Calculated properties

* rhombohedral Sn3GeSi2N8 (space group #160), As-on-N substitution (next to 2 Si and 2 Sn), substituted fraction x = 1/16: OFR2 (remark: doubtful: it includes the strain energy of another functional's geometry) energy of substitution 3.2 eV
* hexagonal Zr6NiGe2 (space group #189): PBEsol heat of formation -0.6 eV atom⁻¹